## Ga3 Mo3 Nb1 [P-6m2]
r²SCAN+rVV10 results
volume: 15.1 Å^3/atom